Simulation summary

r²SCAN predicts that spinel CdAl2S4 in Fd-3m has a calculated Eg of 3.02 eV. As measured, CdAl2S4 (tetragonal, I-4) has a band gap of 4.2 eV (approximate).

HSE predicts that NiGeSe in P213 has a calculated Eg of 0.00 eV.

r²SCAN predicts that the (101) surface plane of NbPbTl3O5 in No. 8 has a surface formation energy of 0.36 J m-2.

r²SCAN gives Tc2CuIn8 in P4/mmm a mass density of 7.81 g/cm3, an E_hull (compound itself excluded from the hull) of 30 meV per atom, an atomisation energy per atom of 3.30 eV per atom and a density of states at the Fermi energy of 0.49 per eV per atom.

r2SCAN, at 300 K with vibrations predicts that PbZn6Nd2Ge2 in No. 38 has a V(300 K) from r2SCAN with phonon contributions of 20.12 Å3/atom.

r²SCAN gives the (0001) surface plane of W2HfO8 in No. 164 an ionization energy of 9.36 eV.

AMSET without the carriers' screening of phonons (r2SCAN's bands fitted to HSE06's, with spin-orbit coupling) predicts that PbGe2Te3 in No. 156 (temperature: 900, bands: hse06, carriers: electrons, doping: 19) has a ratio of POP to total scattering rate for electrons in the pristine crystal at T = 900 K of 75 %, an electron POP scattering rate at 900 K (undoped crystal) of 81.1 per ps, an electrical conductivity at an electron concentration of 10¹⁹ cm⁻³ and 900 K (AMSET) of 125 S/cm and a thermoelectric power from AMSET for 10¹⁹ electrons/cm³ at 900 K of -358 μV K⁻¹.

r²SCAN gives K2H in P-3m1 an elastic shear modulus of 3 GPa and an elastic modulus of 8 GPa.

r²SCAN gives BaGeN2 in No. 64 a bulk modulus K of 96 GPa.

PET-OMat, anharmonic (SCPH), on a structure that the potential relaxed and DFT didn't predicts that FeMnO2 in No. 122 (temperature: 300) has a static ω_min in the supercell (SCPH, ML potential, T = 300 K) of 25 cm⁻¹, a SCPH static frequency of the lowest cell-doubling phonon at room temperature with an MLIP of 51 cm⁻¹, a static SCPH frequency of the lowest zone-center optical mode (when polar) at room temperature using an MLIP of 85 cm⁻¹, a SCPH anharmonicity parameter σ at room temperature with quantum nuclear motion, using a machine-learning interatomic potential of 0.45, a vibrational free energy F_vib at room temperature (SCPH, ML potential) of 5.2 meV per atom and a temperature above which the structure is dynamically stable by SCPH with a machine-learning interatomic potential of 0.0 K.

r²SCAN gives the (110) surface plane of TaTl3O4 in No. 217 a surface formation energy of 0.05 J m-2.

r²SCAN predicts that the (10-12) surface plane of β′-Mg9Si5 has a vacuum work function of 4.17 eV.